1. the gas-phase abstraction TaI5 + GeH3 → TaI4 + GeH3I: ωB97X-D3(BJ) q_Hirshfeld(Ta) in product 1 0.28 e, Ge-I bond length in the second product (bond formed by the reaction) 2.49 Å, second-product Mayer bond order for the newly created Ge–I bond 1.04, Hirshfeld (stockholder) charge on the second product's Ge atom 0.27 e